B3LYP predicts that cubic InP [F-43m, cubic] has a static k value of 13.0. In the lab, InP (F-43m) shows a static permittivity of 12.4 (cubic).

r2SCANh predicts that LiNbO3-type LiTaO3 has a static k value of 36.0. Experiment gives LiTaO3 (R3c) a static permittivity of 41.

r2SCAN+U, with HSE06's ε∞ gives Ba6Mo3O14 [P3, trigonal] a static k value of 12.1.

r2SCAN+U predicts that double perovskite Ba2MgMoO6 has a static k value of 22.9.

DFT-r2SCAN gives CdCN2 [R-3m, rhombohedral] a static k value of 11.0.

DFT-r2SCAN predicts that CaZnOSe [P6_3mc, hexagonal] has a static k value of 11.1.

HSEsol predicts that CsErSiS4 [P2_12_12_1, orthorhombic] has a static k value of 9.0.

r2SCANh gives Rb2Ge2S5 [C2/c, monoclinic] a static k value of 7.1.